Calculated properties

## the gas-phase dissociative ionization e⁻ + MnCl2 → MnCl + Cl⁺ + 2 e⁻
PBE0-D3(BJ)//ωB97X-D3(BJ) results
remark: not checked against measurements
reaction threshold energy from thermochemistry at 0 K: 17.45 eV

## amorphous InGaZnO4, O atom (bonded to 1 In, 1 Ga and 1 Zn; 3.19 Å from the defect) at an O vacancy holding one H (charge -1; as H on metal; the missing O was bonded to 2 In and 2 Zn; nearest metals In at 2.0 Å, Zn at 2.0 Å, In at 2.5 Å, Zn at 2.8 Å and Ga at 3.6 Å)
HSE06 on r²SCAN geometries results
remark: such values missed their lab check; a learned potential made the glass; it may ionize in a larger cell; metals trap two of the electrons, and in HSE06 such forms are almost never as stable as charge +1
C_Q (e²qQ/h) of ¹⁷O: 5.20 MHz